Rb<sub>3</sub>ZnF<sub>6</sub> (P-1)
functional: PBEsol
density of electronic states g(E) within roughly 0.2 eV on either side of the Fermi level: 0.909 states/eV per atom
VRH shear modulus G: 5.74 GPa
Hill-averaged Young's modulus: 16.29 GPa
polycrystalline Poisson's ratio ν (Hill average): 0.419
longitudinal sound velocity v<sub>l</sub> (polycrystalline): 3.205 km/s
transverse acoustic velocity v<sub>T</sub> in polycrystalline form: 1.198 km/s

Cs<sub>2</sub>SrMnI<sub>6</sub> (Fm-3m)
functional: HSE06
heat of formation: -1.59 eV/atom

Rh2Sn3Si (Fmm2)
functional: BEEF-vdW
heat of formation: -0.27 eV/atom

SbRh3 (Pm-3m), +2.4% biaxial strain in the (001) plane, other dimensions held
functional: PBEsol
remark: without LO-TO splitting
highest Γ-point phonon frequency: 212 1/cm

rhombohedral BiAlO<sub>3</sub>, shear strain of +6.75% between the [1-100] and [11-20] directions
functional: rev-vdW-DF2
calculated band-gap energy: 2.69 eV

Ca2SnSe3 (P-3m1)
functional: MVS
remark: doubtful
conduction-band effective mass: 0.31 m_0

Co<sub>3</sub>Al<sub>2</sub>Ge (Cmmm), at the lattice parameters of Co<sub>3</sub>Ga<sub>2</sub>Ge
functional: PBEsol
density of electronic states g(E) within roughly 0.2 eV on either side of the Fermi level: 0.447 states/eV per atom
near-E<sub>F</sub> spin polarization: 49.35 %
largest on-site spin moment: 0.491 μB

Li<sub>2</sub>SrI<sub>4</sub> (C2/m)
functional: r2SCAN
remark: without LO-TO splitting
highest Γ-point phonon frequency: 306 1/cm

Cs<sub>3</sub>Ag<sub>2</sub>Br (P4/mmm)
functional: PBEsol
volume: 39.7 Å³/atom

HfScTi<sub>2</sub>P<sub>2</sub> (P4mm)
functional: PBEsol
density of electronic states g(E) within roughly 0.4 eV on either side of the Fermi level: 0.587 states/eV per atom
maximum phonon frequency at Γ (simulation cell): 387.1 1/cm
mixing energy relative to ScTiP and HfTiP in the P4/nmm structure: -4.977 meV per atom

Ag<sub>2</sub>Sc<sub>2</sub>SSe<sub>3</sub> (C2)
functional: PBEsol
conduction-band effective mass: 0.89 m_0

MoAu5 (Cmmm)
functional: EAM (force field)
remark: not the ground state
incompressibility: 157 GPa

cubic antiperovskite Mg<sub>3</sub>NAs
functional: LDA
heat of formation: -0.89 eV/atom

KNO<sub>2</sub> (potassium nitrite) (Amm2)
functional: RPA@r2SCAN
heat of formation: -0.95 eV/atom
experiment: KNO2 (phase not stated): formation enthalpy -370.2 kJ/mol (298 K)

Be<sub>3</sub>Mg<sub>2</sub>CdSe<sub>6</sub> (C2)
functional: DD-RSH-CAM
calculated band-gap energy: 3.92 eV

PbMg<sub>3</sub>SSe<sub>3</sub> (Pmm2)
functional: PET-OMat-S (machine-learned potential)
incompressibility: 40 GPa

SnS2 (Fd-3m), +5.4% shear strain between [001] and [110]
functional: PBEsol+D3
calculated band-gap energy: 0.92 eV
experiment: unstrained SnS2 (P-3m1): band gap 2.28 eV (single crystal, 300 K, indirect, XPS and IPES)

BaPtAs<sub>2</sub> (P2/m)
functional: r2SCAN
lattice parameter a: 4.832 angstrom
unit cell dimension b: 4.068 angstrom
c lattice constant: 5.306 angstrom
D<sub>calc</sub>: 7.844 g/cm³
average nearest-neighbor distance: 2.685 angstrom
∠(a, c) of the conventional cell: 101.8 °

Pt<sub>2</sub>AlGe (Pmc2<sub>1</sub>)
functional: rMS-RPBEl
density of electronic states g(E) within roughly 0.4 eV on either side of the Fermi level: 0.246 states/eV per atom

alpha-krypton(II) fluoride, under 6 GPa
functional: rVV10
calculated direct band gap: 2.602 eV

EuZnSi (P6<sub>3</sub>/mmc)
functional: r2SCAN
magnetization M: 2.34 μB per atom

GaAl<sub>2</sub>B<sub>2</sub>Sb<sub>5</sub> (R3m), uniaxial [0001] strain of -1.5%
functional: r2SCAN0
calculated band-gap energy: 0.98 eV

Sc<sub>3</sub>CuNi<sub>2</sub> (P4/mmm)
functional: PBEsol
single-crystal elastic constant C33: 176.7 GPa
single-crystal elastic constant C44: 50.99 GPa
direction-averaged Drude plasma frequency: 5.613 eV
ab-plane unscreened plasma frequency: 5.939 eV
unscreened plasma frequency along c: 4.896 eV
ρ<sub>0λ</sub> averaged over transport directions: 8.339 10⁻¹⁶ Ω m²

CsNdO2 (R-3m)
functional: r2SCAN
remark: without LO-TO splitting
highest Γ-point phonon frequency: 432 1/cm